When sulfur adatom on a free-standing trigonal-prismatic (2H) MoSe2 monolayer is calculated with hybrid DFT (HSE06) (remark: such sites, shapes and spins missed their lab check), the height of the S atom above the sheet's outer atomic plane (charge -1) is 2.08 Å and the Bader charge of the S atom (charge -1) is -0.46 e.